At the r2SCAN level, Nb2BS MAX phase shows a magnetic moment of 0.0 μB per atom.
At the HSE06 level, AuSc3O6 [P-1] shows a magnetic moment of 0.0 μB per atom.